Simulation summary

| Crystal | Space group | Functional | Remark | ΔE_mix vs. I4/mmm Y2BiO2 and I4/mmm Y2SbO2 [meV atom⁻¹] |
|---|---|---|---|---|
| Bi2Y6SbO6 | Fmmm | MS0 | doubtful: it includes the strain energy of another functional's geometry | 0.579 |